C15H8ClNO2 (P-1) by r2SCAN+rVV10 → modulus of rigidity 6.0 GPa, elastic modulus (E) 15.6 GPa, Poisson's ratio (μ) 0.30, D_calc 1.65 g/cm^3, bulk modulus B 12.4 GPa, A_U 5.3